Computed values

In2O3 (Ia-3) with Si on 6.25% of the In sites (1.9×10²¹ cm⁻³), periodic array of neutral dopants, site beside 6 O, at the undoped r2SCAN lattice, site symmetry -3, no spin-orbit coupling by LAK on r²SCAN geometries (remark: not checked against measurements; another form is close in energy, and other methods may prefer it) → EF − EC (rigid-band approximation, undoped host at the same electron concentration) 1.654 eV, DOS at the Fermi level in the rigid-band approximation (undoped host, same electron density) 2.4e+21 per eV per cm³
Ge-substituted InGaZnO₄ (R3m, 11.1% of the Zn sublattice, 1.4×10²¹ cm⁻³), crystal with separate Ga and Zn layers, neutral dopants in a periodic supercell, undoped r2SCAN lattice parameters, without SOC by LAK on r²SCAN geometries (remark: not checked against measurements) → EF − EC 1.838 eV
SnO2 (P42/mnm) with Ta on 3.12% of the Sn sites (8.6×10²⁰ cm⁻³), periodic array of neutral dopants, at the undoped r2SCAN lattice, no spin-orbit coupling by HSE06 on r²SCAN geometries (remark: not checked against measurements; the Fermi level is uncertain) → EF − EC 1.118 eV
In₂O₃ (Ia-3) doped with niobium to 9.5×10²⁰ cm⁻³ (3.12% of the indium sites), periodic supercell, dopant charge state q = 0, site next to 6 O, undoped r2SCAN cell parameters, site point group 2, SOC not included by LAK on r²SCAN geometries (remark: not checked against measurements; another form is close in energy, and other methods may prefer it) → EF − EC (rigid-band approximation, undoped host at the same electron concentration) 1.654 eV, DOS at the Fermi level in the rigid-band approximation (undoped host, same electron density) 2.4e+21 per eV per cm³